Formula  Space group  Theory  Refractive index  Birefringence  measured
NaLi3(SO4)2  P-3  r2SCAN, of the electrons alone, at long wavelengths  1.547  0.001  -
Nd8Ti8O19Se9  No. 12  r2SCAN, of the electrons alone, at long wavelengths  2.687  0.264  -
Na3TlF6  No. 14  r2SCAN, of the electrons alone, at long wavelengths  1.459  0.019  -
NaLi2Cl3  No. 36  r2SCAN, of the electrons alone, at long wavelengths  1.509  0.013  -
NbO2(OCN)  No. 7  r2SCAN, of the electrons alone  1.968  0.349  -
delafossite AgScO2  R-3m  r2SCAN, of the electrons alone, at long wavelengths  2.319  0.092  -
rhombohedral barium titanate  -  r2SCAN, of the electrons alone, at long wavelengths  2.292  0.109  BaTiO3 (P4mm): refractive index 2.365 (at 546 nm); BaTiO3 (tetragonal, P4mm): size of the birefringence 0.072 (single crystal, at 546.1 nm)
LiAcSbH  P3m1  r2SCAN, of the electrons alone, at long wavelengths  3.168  0.129  -
sulvanite copper niobium selenide  -  r2SCAN, of the electrons alone  2.636  0.000  -
CsLiWO4 (cesium lithium tungstate)  No. 9  r2SCAN, of the electrons alone, at long wavelengths  1.571  0.004  -
NaVF6  P312  r2SCAN, of the electrons alone, at long wavelengths  1.503  0.005  -
RbAsF6  R-3  r2SCAN, of the electrons alone, at long wavelengths  1.403  0.011  -